Computed values

crystal  symmetry  system  theory  remark  top optical phonon [cm⁻¹]
NbMo  Pm-3m, #221  -  PET-OMAD-S (machine-learned potential)  without LO-TO splitting  246
Ga4NAs2Sb  I-42m, #121  at 1 GPa  r²SCAN  without LO-TO splitting  534
InGaSTe2  Cc, #9  -1% biaxial strain in the (001) plane  PBEsol  without LO-TO splitting  360
PdGa2  Fm-3m, #225  -  LDA  without LO-TO splitting  188
ordered Mg0.25Cd0.25Zn0.5Se0.5S0.5  C2, #5  -  HISS  without LO-TO splitting  358
Ba2AuIn3  Cm, #8  at 2 GPa  PET-OMat-S (machine-learned potential)  without LO-TO splitting  141
ordered Sc0.6In0.4N  R-3m, #166  -  PBEsol  without LO-TO splitting  620
Ti2BN  Cmcm  +2.25% shear strain between [100] and [010]  PBEsol  without LO-TO splitting  843